According to r²SCAN+rVV10, W on Se's site beside a vacancy of Se across the layer in free-standing monolayer 2H-WSe2 has a favoured charge state q for E_F in the middle of the gap of 0.00 e.